{"compound": "O diffusion along the Σ9 (114)[11̄0] symmetric tilt grain boundary in bcc W", "method": "PBEsol", "remark": "the same calculation in r2SCAN missed its lab check", "migration barrier of the interstitial O (along [1-10]) [eV]": 0.99, "migration barrier of the interstitial O (along [22-1]) [eV]": 3.10}
{"compound": "O diffusion along the coherent interface of W(001) with TiN(001)", "system": "1:1 heterointerface supercell, azimuthal angle 0°, misfit strain of 5.9% and 5.9% accommodated in TiN", "method": "r2SCAN", "remark": "this method missed its lab check; an idealized interface", "migration barrier of the interstitial O (along [010]) [eV]": 0.41, "migration barrier of the interstitial O (along [-100]) [eV]": 0.41}
{"compound": "O diffusion along the coincidence interface of Mo(110) with N-terminated TiN(111)", "system": "matched at 14:13 surface cells, rotated by 0.8°, TiN strained by 0.2% and -2.7%", "method": "r2SCAN", "remark": "this method missed its lab check; an idealized interface", "migration barrier of the interstitial O (along [-111]) [eV]": 1.88, "migration barrier of the interstitial O (along [1-12]) [eV]": 1.88}